[DD-r2SCAN] quartz (silicon(IV) oxide) (P3221), vacancy–Mg defect pair (V_O–Mg_Si), N↑ − N↓ equivalent to 0 μB at q = +2 and 1 μB at q = +1, higher-lying local minimum at q = +1 (remark: it has rearranged away from the named sites; a lower electronic state was found; an unsure charge correction; one vibration describes it poorly; such barriers missed their lab check, and real ones can be far lower): nonradiative electron capture barrier in the Marcus approximation, charge state +2 before capture = 0.26 eV, classical thermal barrier for hole capture from the 1D configuration-coordinate model, starting charge state +1 = 0.48 eV, nonradiative hole capture barrier in the Marcus approximation, charge state +1 before capture = 0.18 eV
[HSE06] monoclinic HfO2 (P21/c), Lu on Hf's site next to interstitial Li, in its lowest form at each charge (remark: the supercell may bias an open shell's anisotropy; not checked against measurements): strain derivative of the defect formation energy, dE_f/dε, for biaxial tension in the (001) plane, q = +1, EF at the VBM = -151 meV/%, strain derivative of the defect formation energy under uniaxial tension along [100], charge state +1, Fermi level at the VBM = -66 meV/%